1. Ni2Cu3Al4In [Cm]: DFT-r2SCAN average DOS within approximately ±0.4 eV of the Fermi level 0.285 states/eV per atom, formation energy referenced to the Cm phases of Ni2Cu3Al5 and Ni2Cu3In5 54.92 meV/atom
2. intermetallic Mn2ZnGa [Fm-3m]: PET-OMat-S (machine-learned potential) mean atomic volume 13.4 A^3/atom